DFT results

DFT (LDA) run on CaMgCl4 [P4/mmm] (remark: doubtful) finished: average electron effective mass = 0.41 m_e
DFT (LDA) run on CaTl2Si2 [P4mm] (remark: doubtful: the k-mesh, or the interpolation on it, may be too coarse) finished: DOS within ~0.2 eV of EF = 0.238 states/eV per atom
DFT-PBE run on Cd2SnSe3 [P-3m1] finished: ΔHf = -0.48 eV atom⁻¹
HSE06@PBE run on SiO2 [P6222] finished: calculated Eg = 7.38 eV [experimental value: SiO2 (phase not stated): band gap 9.0 eV (300 K)]
DFT-PBE run on Fe2IrPd2Ni3 [Pmm2] finished: spin polarization near the Fermi level = -40.19 %, largest local spin magnetic moment μ_spin = 3.098 μB
HSE06@PBE run on ordered Ge1.5Si1.5N4 [C2], sheared by +3% between the [010] and [001] axes finished: calculated minimum vertical band gap = 4.729 eV
PET-OMAD-S (machine-learned potential) run on Ca5Bi3 [P63/mcm] finished: elastic modulus C44 = 20.43 GPa, Poisson's ratio (Voigt–Reuss–Hill average) = 0.212, longitudinal sound velocity vl (polycrystalline) = 3.471 km/s, transverse elastic wave velocity in the polycrystal = 2.098 km/s, Debye temperature (elastic) = 218.9 K
rigid-ion Morse (force field) run on BaFe2TiO6 [P4/mmm] finished: lowest zone-center optical phonon frequency (negative if imaginary) = -257.6 1/cm
RPBE run on NbC [P63/mmc] finished: DOS within ~0.2 eV of EF = 0.221 states/eV per atom
PBEsol+D3(BJ) run on CaSnO2 [P4mm] (remark: doubtful: it relaxed to a cell whose proportions differ from the given one's by over 8%) finished: calculated Eg = 1.21 eV
DFT-r2SCAN run on Ba4HfV3O12 [Cmmm] finished: calculated E_CBM − E_VBM over the mesh k-points only (may exceed the true Eg, taken as 0 if below 0.1 eV) = 0.00 eV
rSCAN run on GaAlSbBi [Pmm2] finished: ΔHf = -0.12 eV atom⁻¹